HSE06 ΔSCF on r2SCAN+rVV10 geometries gives a Ga atom (in C4H10Ga; bonded to 2 C, and to 2 O of the surface) of the adsorbed product of the step O-H* + GaEt3 → O-GaEt2* + C2H6 on hydroxylated bixbyite In2O3(111) surface with 3.4 bridging OH groups per nm² (adsorbate coverage of 0.56 per nm²) (remark: not checked against measurements; the product may have lower forms) a ΔE_B(Ga 2p3/2) referenced to Ga bonded to 3 C in gas-phase Ga(C2H5)3 of -1.83 eV.
r2SCAN+rVV10//rev-vdW-DF2 gives the reaction Ir(CH2CHCHCH2)(Cp)* + O* → Ir(CH2CHCCH2)(Cp)* + OH* on Ir(111) precovered with 7.4 O per nm² (1.61 nm² surface supercell) (remark: the same calculation in rev-vdW-DF2 missed its lab check on clean surfaces' barriers; the barrier may be too high, as the path starts above the reactants' lowest state; a lower path, on which other bonds change too, may exist) an E_TS − E_IS, with the reactants adsorbed separately as the initial state of 1.67 eV.
r2SCAN on r2SCAN+rVV10 geometries gives a C atom (bonded to 3 H and C; 0.4 Å below the adsorbate-free surface's top heavy atom; one of 2 alike) of intact adsorbed AlEt3 on dried amorphous SiO2, with strained, exposed Si and 1.4 free OH per nm² (coverage 0.69 per nm²) (remark: one small patch, and a learned potential made the glass; the surface is metastable, as it has a lower form; at best metastable, as a reacted form is lower) a ground-state partial charge on C from Bader analysis of 0.05 e, a final-state Bader charge of C, including the core-hole charge of -1.07 e, a Bader electrons gained by the adsorbate upon core-hole creation (overestimates the charge transfer) of 0.05 and a spread of the C 1s initial-state shifts across like atoms (highest minus lowest) of 0.20 eV.
DD-PBE0 on HSE06 geometries gives Al_La–O_i in A-type La2O3 (charge +1, spin 1/2, about C1 symmetry, nucleus: O with 1 O at 1.34 Å and 3 La at 2.57 to 3.18 Å, part of the defect and with the most spin) an isotropic hyperfine interaction with the oxygen-17 nucleus of -46.3 MHz, an anisotropic ¹⁷O hyperfine coupling constant b (A∥ = a + 2b) of -98.7 MHz, a nuclear quadrupole coupling constant of ¹⁷O of 15.9 MHz and an atomic spin population (Voronoi partitioning) of 0.549 electrons.
r2SCAN gives Y_Al in Al3 Nb1 in I4/mmm (lowest-energy inequivalent site, rich limits bounded by the elemental phases or spontaneous vacancy formation, competing compounds not considered) (remark: not checked against measurements) a defect formation energy of dissolved Y, Nb-rich chemical potentials, bulk Y reference of 1.28 eV and a defect formation energy of dissolved Y, Al-rich chemical potentials, bulk Y reference of 1.92 eV.
HSE06 predicts that S_C in beta-SiC (charge state +1, 1 unpaired electron) has a d(S–Si) for the 4 closest Si atoms of 2.19 angstrom and a S–Si bond-stretching force constant (4 nearest Si neighbours) of 7.8 eV/Å².
r2SCAN gives an O atom (bonded to 1 Ga and 2 Zn; 2.43 Å from the defect) at interstitial H (charge +1; as a hydroxyl; nearest metals In at 2.7 Å, In at 2.8 Å, Zn at 2.9 Å, Zn at 2.9 Å and Ga at 3.1 Å) in amorphous In-Ga-Zn oxide (In:Ga:Zn = 1:1:2) (remark: such values missed their lab check; a learned potential made the glass) a C_Q (e²qQ/h) of ¹⁷O of -4.56 MHz and an asymmetry parameter of the nuclear quadrupole interaction of 0.80.
transition-state theory on r2SCAN+rVV10 gives the reaction Ge-Se + CH3OH → Ge-OCH3 + H-Se of one molecule with one Ge-Se bond in GeSe glass (at one 2.58 Å bond picked as typical, with the attacked Ge bonded to 2 Se and 1 Ge, and the leaving Se to 3 Ge at angles of 92° and 93° to the bond) (remark: not checked against measurements; a learned potential made the glass; other bonds change too; no tunnelling or back reaction) a log10 of the pre-exponential factor in s⁻¹ at 25 °C, including the zero-point contribution of 14.3, a base-10 logarithm of the unimolecular rate constant in s⁻¹ for reaction of the pre-reactive complex at 400 °C of -1.6, a log10 of the pre-exponential factor in s⁻¹ at 400 °C, including the zero-point contribution of 12.9, a base-10 logarithm of the unimolecular rate constant in s⁻¹ for reaction of the pre-reactive complex at 900 °C of 4.2 and a log10 of the pre-exponential factor in s⁻¹ at 900 °C, including the zero-point contribution of 12.5.
HSE06 (relaxed in HSE06) gives interstitial H in a non-crystalline In-Ga-Mg mixed oxide (In:Ga:Mg = 1:1:1 by moles of metal) (sample #6 (154 atoms), Fermi level at the CBM, relative to ½H2) (remark: a learned potential made the glass; not checked against measurements) a minimum formation energy among the sites for charge +1 of -0.61 eV and a ΔE_f(q = -1) at the lowest-energy site, with q = -1 limited to the hydride of 0.24 eV.
LDA on r2SCAN+rVV10 geometries predicts that a shorted capacitor of polar (Pca21) Hf0.5Zr0.5O2 (001) between Mo(110) electrodes (8 cation planes thick, ordered alloy, bcc Mo strained to fit the film, abrupt single-domain model, polarization counted from cubic fluorite, with 1 O added for each outermost cation at its top interface) (remark: not checked against measurements; such voltages were far off in lab checks, mostly with the wrong sign) has a (φ_n^top − φ_n^bottom)/e at zero displacement field of 0.19 V.
HSE06 predicts that N_O in bixbyite Sc2O3 (total magnetic moment 1 μB for q = +4 and 2 μB for q = +3, metastable configuration at q = +3) (remark: it has rearranged away from the named sites; one charge is never the lowest (negative U)) has a trap level E_t − E_v (4+/3+) of 3.37 eV and a trap depth E_c − E_t (4+/3+) of 2.34 eV.
r2SCAN+rVV10 on r2SCAN geometries predicts that cleavage on the (111) plane of Cu3 Pd1 in Pm-3m (L1₂ structure, cleaved between planes 2.12 Å apart, both faces terminated by mixed Cu–Pd layers) (remark: not checked against measurements) has a relaxed work of separation W_sep in the 1×1 surface cell (both surfaces combined) of 3.62 J m-2, an unrelaxed work of separation (both surfaces combined) of 3.66 J m-2 and a rigid-block cohesive strength estimated at the separation of maximum traction in r2SCAN of 23.9 GPa.
RPBE//rev-vdW-DF2 predicts that AlFI2 adsorbed on Al-terminated NiAl(100) (remark: the same calculation in rev-vdW-DF2 missed its lab check) has a binding energy to the surface (negative if bound) of -2.05 eV and a ΔE_form (ref. Al(s), HF(g), HI(g), H2(g)) of -5.00 eV.
r2SCAN+rVV10//rev-vdW-DF2 predicts that CH3NCH on Al/Ru-terminated RuAl(110) (remark: the same calculation in rev-vdW-DF2 missed its lab check; the slab's lower magnetic state isn't used) has a formation energy referenced to gas-phase CH4, NH3 and H2 of 1.47 eV.
r2SCAN ΔSCF on r2SCAN+rVV10 geometries predicts that a C atom (in C4H12O4Ti; bonded to 3 H and O; C-O 1.40 Å; one of 3 alike) of reacted Ti(OMe)4 (turned into C4H13O5Ti (with OH from the slab, on Si)) on Si(100)-(2×1) with every dimer capped by one OH and one H, the OH groups aligned on one side of the row (adsorbate coverage of 0.85 per nm²) (remark: its lab check passed, but had no case like this; the surface is metastable, as it has a lower form; other products may be lower) has a C 1s core-level binding energy (CLBE, from the surface's pre-adsorption vacuum level, aligned to one measured peak) of 291.33 eV.
PBEsol + non-self-consistent spin-orbit coupling on rescaled r2SCAN geometries predicts that a free-standing 2.95 nm thick (001) film of NbAs in I41md (20 atomic layers, unlike faces with the top one Nb-terminated, with 8.3 F atoms/nm² adsorbed in an ordered layer on the top face) has a density of states at the Fermi energy per conductor atom of 0.269 states/(eV atom).
LAK on r2SCAN geometries gives an O atom (neighbours In at 2.10 Å (which has 5 O), In at 2.12 Å (4 O), Zn at 2.18 Å (4 O), In at 2.27 Å (5 O); 2.89 Å from the defect) at an O vacancy (charge 0; the missing O was bonded to 3 In and 1 Zn; nearest metals In at 1.2 Å, In at 2.2 Å, In at 2.4 Å, Zn at 2.6 Å and In at 3.6 Å) in amorphous In-Zn oxide (In:Zn = 2:1) (remark: such values missed their lab check; a learned potential made the glass; it may ionize in a larger cell) a C_Q (e²qQ/h) of ¹⁷O of 1.67 MHz and an asymmetry parameter of the nuclear quadrupole interaction of 0.64.
r2SCAN predicts that Pd in Fm-3m (in shear on (111) along [-1-12], other stresses relaxed) (remark: this method missed its lab check; a lower, probably false magnetic state was set aside; in r2SCAN an instability sets in before the peak) has a τ_ideal (true shear stress, first peak) of 6.49 GPa and a τ_ideal/G of 0.228.
r2SCAN gives the V-C pair (V on Cu's site and interstitial C) in Cu in Fm-3m (separated by 1.83 Å, 4 host atoms adjacent to both, 5 Cu around C, 108-site supercell) a V site moment, m(V) of 0.88 μ_B and a C site moment, m(C) of 0.05 μ_B.
optB88-vdW//rev-vdW-DF2 gives *CoH(PF3)4 → *Co(PF3)4 + *H on the Co/Si-terminated CoSi2(110) facet (remark: this method puts whole depositions too far uphill) a ΔE_r (each adsorbed species calculated separately) of 0.31 eV.
r2SCAN gives an O atom (bonded to 2 Ga and 1 Zn; 2.87 Å from the defect) (the higher in shift of 2 such) at an O vacancy holding one H (charge +1; as H on metal; the missing O was bonded to 1 Ga and 3 Zn; nearest metals Ga at 1.8 Å, Zn at 2.0 Å, Zn at 2.3 Å, Zn at 2.8 Å and Ga at 3.4 Å) in non-crystalline In–Ga–Zn oxide with [In]:[Ga]:[Zn] = 1:3:6 (remark: not checked against measurements; a learned potential made the glass; without the cell's charged background, about 0.2 eV higher per unit of positive charge; with the core hole its sign may differ) an initial-state ΔBE(O 1s) vs. the O mean in the defect-free film of 0.51 eV and an initial-state ΔBE(O 1s) vs. the same atom without the defect of 0.27 eV.
ωB97X-D3(BJ) predicts that the reactant complex of the gas-phase reaction Hf(CH3)2Cp2 + Si(OH)(OSiH3)3 → Hf(CH3)2Cp(OH) + Si(OSiH3)3(cyclo[CHCHCHCHCH]) (singlet; second reactant: a molecular model of a lone silanol; surface modeled: silica) has a ΔS(298 K, 1 bar) relative to separated reactants of -201.9 J/(mol K) and a sum of Hirshfeld charges on the atoms of the first reactant of 0.06 e.
DD-PBE0 predicts that hydrogen interstitial in low-density a-InGaZnO4 with a density of 5.53 g cm⁻³ (sample #8 (168 atoms), Fermi level at the CBM, relative to ½H2) (remark: a learned potential made the glass; the activation energy is too high, to judge by measurements) has an E_f + E_m (lowest formation energy, long-range migration barrier), q = +1 of 0.90 eV.
HSE06 predicts that Ni_Zn in ordered Mg0.125Zn0.875Se in F-43m (ordered alloy, 24g site, 4 Se neighbours at a mean 2.46 Å) (remark: this method missed its lab check) has a highest stable charge state of 0.00 e and a lowest value of q among the stable charge states of -1 e.
r2SCAN+rVV10 gives InP(110) slab, initially bare, with Br surface coverage of 2.7 atoms per square nanometre (surface unit cell of 1.47 nm²) (remark: a rebuilt layer, which a real surface needn't reach) an average Bader charge on added Br atoms coordinated to 2 In of -0.55 e and a mean Br-In bond length for added Br bonded to 2 In of 2.696 angstrom.
r2SCAN+rVV10 gives the etch step (*Ge)SiCl3 + *Ge-Cl → *Ge + *Ge + SiCl4(g) (SiCl4 leaving, with a neighbour's Cl; once the site has reacted with 2 Cl2) on Cl/Si0.5Ge0.5(100)-(2×1) at a coverage of one Cl on each dimer atom (at the Si that starts bonded to Cl at 2.07, Cl at 2.07, Cl at 2.08, Cl at 2.68 and Ge at 2.55 Å, whose 2.55 Å bond breaks, 1.22 nm² cell) (remark: includes the strain of a crowded layer; may include the relief of strain in an etched pit; one random arrangement of the alloy) a ZPVE correction to the reaction energy with the products desorbed and separated of -0.03 eV.
r2SCAN predicts that missing O atom near the interface of amorphous La2O3 with amorphous HfO2 (d = 4.5 Å from interface 2 into a-La2O3, local coordination 4 × La) (remark: one site in one model; the glass itself may hold the carrier; a lower electronic state wasn't relaxed; the same calculation in HSE06 missed its lab check) has a +1/0 trap level above the valence band edge of amorphous La2O3 of 3.40 eV.
DD-PBE0 on HSE06 geometries predicts that interstitial Ni in α-Al2O3 in R-3c (charge +1, spin 1/2, about Ci symmetry, nucleus: Al with 6 O at 1.83 to 1.99 Å, 3.7 Å from the atom with the most spin, mean of 2 alike) has a ²⁷Al C_Q of -3.87 MHz and an atomic spin population (Voronoi partitioning) of 0.000 electrons.
PBE0-D3(BJ) gives the gas-phase reaction Ga(Me-amd) + H2O → Ga(OH) + HMe-amd (Me-amd: N,N'-dimethylacetamidinato) (remark: not checked against measurements) a ΔS of reaction at T = 298 K and p = 1 bar of 13 J/(mol K).
PBE0-D3(BJ) on r2SCAN+rVV10 geometries predicts that the reaction Ge-Se + H2S → Ge-SH + H-Se of one molecule with one Ge-Se bond in GeSe2 glass (single typical site: bond length 2.36 Å, Ge under attack with 4 Se neighbors, departing Se with 2 Ge neighbors and a bond angle of 102°) (remark: barely checked against measurements; a learned potential made the glass; probably about 0.2 eV too low, to judge by coupled cluster on molecules) has an E_TS (vs. free gas + empty glass) of 0.90 eV and a reaction barrier measured from the molecule's most stable state beside the bond of 0.68 eV.
rev-vdW-DF2 predicts that outward diffusion of C at the Si-terminated C49-TiSi2(021) surface (axes a < c < b, 1.2 C atoms/nm², from its most stable site 2.37 to 4.73 Å deep to that up to 2.37 Å deep) (remark: not checked against measurements; the real surface would probably be partly covered by its own adatoms; a lower route may have been missed; not the effective barrier, as the route passes a lower minimum that would trap the atom) has a saddle-point energy relative to the initial site, ZPE not included of 1.78 eV.
r2SCAN+rVV10 predicts that the rock-salt phase of Zn0.67Mg0.33O containing 8.33 at.% Li (cation basis) with a compensating O-site vacancy fraction of 4.17% (stress-free, Zn28Mg16Li4O46 SQS supercell, one configuration) has an effective coordination number around O of 5.8 and a mean interatomic distance from O to its bonded neighbors of 2.098 angstrom.